DFT results

r²SCAN run on wurtzite AlN in P63mc, interstitial O, charge 0 (remark: such values missed their lab check, which had only other elements) finished: Al 2p XPS binding energy shift from the pristine host (initial-state approximation, one atom 1.7 Å away from the defect center) = 0.01 eV, Al 2p XPS binding energy shift from the pristine host (initial-state approximation, one atom 1.8 Å away from the defect center) = 0.17 eV, Al 2p binding-energy shift from the defect-free crystal in the initial-state approximation (average of 2 atoms 2.7 Å from the defect center) = -0.15 eV, Al 2p binding-energy shift from the defect-free crystal in the initial-state approximation (average of 2 atoms 2.8 Å from the defect center) = -0.01 eV, Al 2p XPS binding energy shift from the pristine host (initial-state approximation, one atom 3.4 Å away from the defect center) = 0.07 eV, Al 2p XPS binding energy shift from the pristine host (initial-state approximation, one atom 3.8 Å away from the defect center) = 0.15 eV
RPBE//rev-vdW-DF2 run on SiBr2 adsorbed on Mo(111) (remark: the same calculation in rev-vdW-DF2 missed its lab check) finished: surface binding energy of the adsorbate, Eb (negative if bound) = -2.84 eV, formation energy referenced to gas-phase HBr, SiH₄ and H₂ = -2.98 eV
r²SCAN run on monoclinic ZrO₂ in P2₁/c, Si on the O site, 4e Wyckoff site with mixed coordination by zirconium (3) and oxygen (1), ⟨d⟩ = 2.21 Å over all neighbours finished: r_min(Si–O), charge state q = 0 = 1.76 Å, displacement of Si from the lattice site in charge state 0 = 1.27 Å, r_min(Si–Zr), charge state q = -2 = 2.44 Å, displacement of Si from the lattice site in charge state -2 = 1.13 Å
rev-vdW-DF2 run on the reaction CH3CH(CH3)NC(CH3)NC(CH3)CH3* → CH3CH(CH3)NC(CH3)NC(CH2)CH3* + H* on Al/Ni-terminated NiAl(110) finished: TS C···H distance (bond cleavage) = 1.40 Å, absolute value of the transition-state imaginary frequency, frozen slab = 832 cm-1, net charge on the adsorbate at the saddle point (Bader partitioning) = -1.16 e, ZPE correction to the forward barrier = -0.14 eV